Simulation summary

According to r2SCAN+rVV10, orthorhombic GaNaFr2P2 [Ibam] has an energy above hull (E_hull) of 0.0 meV atom⁻¹, a calculated density of 5.57 g/cm3 and an energy of formation including the spin-orbit interaction of -0.588 eV per atom.